{"formula": "a Ge vacancy near the interface of SiO2 on Si0.75Ge0.25(110) strained to Si", "case": "2.6 Å into the Si0.75Ge0.25 from interface 2, at a site bonded to 4 Si", "xc": "HISS", "remark": "one site in one model; includes a wider rearrangement of the stack; the defect moves or rebonds away from this site; not converged with the cell's size; the same calculation in HSE06 missed its lab check", "trap energy ET − EV for the 0/-1 transition, with respect to the Si0.75Ge0.25 valence band [eV]": 0.92}
{"formula": "O vacancy with added N near the interface of HfO2/SiO2 on Si0.75Ge0.25(001) strained to Si", "case": "0.1 Å inside the amorphous SiO2 layer, measured from interface 1 with the upper (001) face of Si0.75Ge0.25", "xc": "HISS", "remark": "one site in one model; the same calculation in HSE06 missed its lab check", "trap energy ET − EV for the 0/-1 transition, with respect to the Si0.75Ge0.25 valence band [eV]": 0.22}